Computed values

According to r²SCAN, an O atom (bonded to 3 In and 1 Ga at 1.84 to 2.56 Å) in a-InGaZnO4 cooled at a rate of 270 × 10¹² K/s (melt-quench model no. 1, without defects) (remark: such values missed their lab check; a learned potential made the glass) has a ¹⁷O quadrupole coupling C_Q (eQV_zz/h) of 2.66 MHz and an EFG asymmetry parameter η of 0.39.